Simulation summary

Compound; Symmetry; Theory; Result
tetragonal ScZrN₂; P4/mmm; WC; "density of states within about 0.2 eV of the Fermi level 0.225 states/eV per atom; mean Fermi velocity 8.637 10⁵ m/s"
monoclinic Co₂Ti₃Ge₄; C2/m; r²SCAN; density of states within about 0.2 eV of the Fermi level 0.593 states/eV per atom